Computed values

InGaZnO₄ in a low-density amorphous state at 5.24 g/cm³, O atom (neighbours Ga at 1.87 Å (which has 4 O), Ga at 1.88 Å (4 O), In at 2.20 Å (5 O)), melt-quench model no. 8, without defects | DFT-r2SCAN (remark: not checked against measurements; a learned potential made the glass) | initial-state ΔBE(O 1s) vs. the O mean in the defect-free film: 0.48 eV